Simulation summary

BaCuBi (P63/mmc), (0001) surface, ending in half a plane of Ba over CuBi / r2SCAN+rVV10 / vertical relaxation of surface barium (negative towards the centre of the slab) -0.39 Å
monoclinic AgCu$_{3}$F$_{9}$(10$\bar{2}$) surface (P2$_{1}$/m, #11), 2 F termination above 2 F and AgF / r2SCAN meta-GGA / vertical relaxation of surface fluorine (negative towards the centre of the slab) -0.07 Å
orthorhombic CaV$_{4}$O$_{10}$(010) surface (Pmm2, #25), a half-occupied layer of O termination above VO / r2SCAN meta-GGA / vertical relaxation of surface oxygen (negative towards the centre of the slab) -0.23 Å
C14 HfFe$_{2}$(10$\bar{1}$1) surface (P6$_{3}$/mmc, #194), a half-occupied layer of Fe termination above 2 Fe / r2SCAN meta-GGA / vertical relaxation of surface iron (negative towards the centre of the slab) -0.19 Å
hexagonal Ho$_{5}$Sb$_{3}$(0001) surface (P6$_{3}$/mcm, #193), a half-occupied layer of Ho termination above Ho$_{3}$Sb$_{3}$ / r2SCAN+rVV10 / vertical relaxation of surface holmium (negative towards the centre of the slab) -0.04 Å
monoclinic Y$_{2}$IrGe$_{2}$(001) surface (C2/m, #12), YGe termination above YIr / r2SCAN meta-GGA / vertical relaxation of surface yttrium (negative towards the centre of the slab) -0.01 Å / vertical relaxation of surface germanium (negative towards the centre of the slab) -0.02 Å
NaCl-type SnSe(110) surface, a half-occupied layer of SnSe termination above SnSe / r2SCAN+rVV10 / vertical relaxation of surface tin (negative towards the centre of the slab) -0.07 Å / vertical relaxation of surface selenium (negative towards the centre of the slab) 0.00 Å
orthorhombic PrCrB$_{4}$(010) surface (Pbam, #55), 2 B termination above Pr / r2SCAN meta-GGA / vertical relaxation of surface boron (negative towards the centre of the slab) -0.18 Å
Sr2GdSbO6 (P21/c), (10-1) surface, ending in O over O and O / r2SCAN meta-GGA / vertical relaxation of surface oxygen (negative towards the centre of the slab) -0.38 Å
hexagonal Ca(OH)Cl(11$\bar{2}$0) surface (P6$_{3}$mc, #186), Ca(OH)Cl termination above Ca(OH)Cl / r2SCAN meta-GGA / vertical relaxation of surface calcium (negative towards the centre of the slab) -0.17 Å / vertical relaxation of surface chlorine (negative towards the centre of the slab) 0.26 Å / vertical relaxation of surface oxygen (negative towards the centre of the slab) -0.20 Å / vertical relaxation of surface hydrogen (negative towards the centre of the slab) 0.07 Å
orthorhombic BiMg$_{2}$O$_{2}$(PO$_{4}$) (Cmcm, #63), (010) facet, a half-occupied layer of O termination above BiMg$_{2}$ / r2SCAN meta-GGA / vertical relaxation of surface oxygen (negative towards the centre of the slab) 0.33 Å
orthorhombic Li$_{5}$NBr$_{2}$(011) surface (Immm, #71), LiBr termination above Li / r2SCAN meta-GGA / vertical relaxation of surface bromine (negative towards the centre of the slab) -0.03 Å / vertical relaxation of surface lithium (negative towards the centre of the slab) -0.14 Å